* Cu$_{2}$O(100) representing native copper oxide (bridging OH density 5.6 nm⁻²) versus a-SiO$_{2}$ (OH density 4.1 nm⁻²), initial uptake of tricarbonyl(trimethylenemethane)ruthenium after the inhibitor acetylacetone (enol) (100 Pa; a layer with a one-molecule gap in each cell wherever it stays), precursor supplied at 10 Pa: transition-state theory on r2SCAN+rVV10 (no better than guessing on published processes) (remark: this method missed its lab check on sticking probabilities; first steps on ideal surfaces, not a film's selectivity; one patch of a glass that a learned potential made; the limits are for a further step that takes 1 s or no time; the reference surface relaxed to a lower form; the slab has a lower form; this approach missed its lab check on selectivity; uptake on oxidised Cu is rough) lower bound on log₁₀(r_Cu,ox/r_SiO$_{2}$) for oxidized Cu at 150 °C -8.1, lower bound on log₁₀(r_Cu,ox/r_SiO$_{2}$) for oxidized Cu at 250 °C -6.8, lower bound on log₁₀(r_Cu,ox/r_SiO$_{2}$) for oxidized Cu at 350 °C -5.6, upper end of the estimated range of log10 of the oxidized Cu to SiO$_{2}$ uptake rate ratio at 150 °C -3.7, upper end of the estimated range of log10 of the oxidized Cu to SiO$_{2}$ uptake rate ratio at 250 °C -1.4, upper end of the estimated range of log10 of the oxidized Cu to SiO$_{2}$ uptake rate ratio at 350 °C 1.0